{"compound": "Ti3IrC", "space_group": "Imma", "method": "r2SCAN", "wavelength of the reflectance dip [nm]": 460, "reflectance at the local minimum of the reflection spectrum [%]": 43}
{"compound": "RbK2CdCl5", "space_group": "Immm", "method": "r²SCAN+rVV10 shifted to the HSE06 gap", "RI (long-wavelength limit)": 1.63, "ε_inf": 2.64, "real refractive index (589 nm)": 1.65, "Δn (long-wavelength limit)": 0.016, "Δn at 589 nm": 0.017, "reciprocal dispersive power": 42}
{"compound": "RhBi2", "space_group": "Pnnm", "method": "r²SCAN+rVV10", "mean imaginary part of the interband dielectric function from 800 to 2500 nm": 25}
{"compound": "W2Ru5Ir", "space_group": "Amm2", "system": "99Ru Mössbauer spectrum", "method": "r2SCAN", "mean IS (vs. metallic Ru) [mm/s]": 0.01}
{"compound": "RaAl2Sb2O7", "space_group": "R32", "method": "r2SCAN", "electron band mass [m₀]": 0.92}
{"compound": "ZrPt2Cu", "space_group": "Pmmn", "method": "r2SCAN", "V/N [Å³/atom]": 15.7}
{"compound": "O3-NiO2", "method": "r²SCAN+U+rVV10 shifted to the HSE06 gap", "direct absorption edge (α = 1 μm⁻¹) [eV]": 2.96, "theoretical optical absorption onset relative to Eg [eV]": 0.26, "direct absorption edge (α = 10 μm⁻¹) [eV]": 3.03, "α_dir(589 nm) [per μm]": 0.00, "ideal solar cell efficiency η (thickness L = 0.5 μm, direct absorption) [%]": 4.6}
{"compound": "Sr2Ag2Sn", "space_group": "P4/mbm", "method": "r2SCAN", "theoretical band gap with SOC [eV]": 0.00}
{"compound": "BaAu2GeTe2S2", "space_group": "C2", "method": "r²SCAN+rVV10", "elastic tensor component C44 [GPa]": 1.9, "elastic tensor component C55 [GPa]": 12.9, "elastic tensor component C66 [GPa]": 5.5, "elastic tensor component C15 [GPa]": -16.2, "elastic tensor component C25 [GPa]": 1.9, "elastic tensor component C35 [GPa]": -4.7}
{"compound": "delafossite LuAgO2", "space_group": "R-3m", "method": "GW (G₀W₀@r²SCAN)", "theoretical direct gap Eg^dir [eV]": 4.65, "Z_VBM": 0.76, "Z_CBM": 0.79, "theoretical band gap with SOC [eV]": 3.89, "theoretical minimum direct band gap with spin-orbit coupling [eV]": 4.59}
{"compound": "CsCoS2", "space_group": "C2/m", "method": "r²SCAN+rVV10", "electron effective mass along [010] [m₀]": 2.0, "electron effective mass in a direction tilted 4 degrees from the c axis [m₀]": 3.0, "effective electron mass at 4° to the a* axis [m₀]": 11}
{"compound": "Y4MgRu2Zn", "space_group": "R-3m", "method": "r2SCAN", "magnitude of CQ(Ru) [MHz]": 6.24, "highest nuclear quadrupole resonance frequency of ruthenium [MHz]": 1.87, "principal EFG component Vzz at the Zn site [×10²¹ V/m²]": 0.61, "asymmetry parameter η of the Zn EFG tensor": 0.00, "magnitude of CQ(Zn) [MHz]": 1.81, "highest nuclear quadrupole resonance frequency of zinc [MHz]": 0.543}
{"compound": "Ca2CuScO3Se", "space_group": "P4/nmm", "method": "r2SCAN", "band-gap shift per unit pressure [meV/GPa]": 68.8, "theoretical dE_g/d ln V [eV]": -6.63, "theoretical rate of change of the minimum vertical gap with the natural logarithm of volume [eV]": -6.63, "K [GPa]": 96.3}
{"compound": "CaIn2S4", "space_group": "Cccm", "method": "r2SCAN", "elastic tensor component C44 [GPa]": 10.5, "elastic tensor component C55 [GPa]": 16.2, "elastic tensor component C66 [GPa]": 18.6}
{"compound": "Ni2PdSi4", "space_group": "R-3m", "method": "r2SCAN", "magnitude of CQ(Pd) [MHz]": 191, "highest nuclear quadrupole resonance frequency of palladium [MHz]": 57.3}
{"compound": "Rb2ZrSe3", "space_group": "Cmcm", "method": "r²SCAN+rVV10", "energy separation between the two highest valence bands [eV]": 0.13}